Calculated properties

Crystal, Space group, System, Theory, Remark, Result
amorphous-phase InGaZnO4, -, "In atom (neighbours O at 2.11, 2.17, 2.20, 2.25 and 2.30 Å; H at 1.92 Å; nearest metal Ga at 3.11 Å; 1.92 Å from the defect) at an O vacancy holding one H (charge +1; as H on metal; the missing O was bonded to 3 In and 1 Ga; nearest metals In at 2.2 Å, Ga at 2.3 Å, In at 2.3 Å, In at 2.7 Å and Ga at 3.6 Å)", HSE06 ΔSCF on r2SCAN geometries, "not checked against measurements; a learned potential made the glass; without the cell's charged background, about 0.2 eV higher per unit of positive charge", core-level In 3d binding-energy shift (relative to its element's mean in the defect-free film) -0.11 eV
bixbyite In2O3, "Ia-3, cubic", "C_O–V_O pair, charge 0, atom: In with 4 O at 2.09 to 2.31 Å and 1 C at 2.12 Å, 2.1 Å from the defect", PBEsol ΔSCF on r2SCAN geometries, "such values missed their lab check, which had only other elements", core-level In 3d binding-energy shift (relative to the same site in the perfect crystal) -0.29 eV; core-level In 3d binding-energy shift (relative to the mean over In's sites in the perfect crystal) -0.28 eV